Calculations on a surface O atom (bonded to 2 Hf, and to Ti of the adsorbate; 0.3 Å below the adsorbate-free surface's top heavy atom) beside intact adsorbed TiCl4 on bare m-HfO<sub>2</sub>(001) surface (surface coverage 0.95 nm⁻²) with r2SCAN+rVV10 (remark: the surface is metastable, as it has a lower form; at best metastable, as a reacted form is lower) yield a minimum O–Hf bond length of 2.28 Å, a longest O–Hf bond length of 2.41 Å and an O–Ti(ads) bond length of 1.75 Å.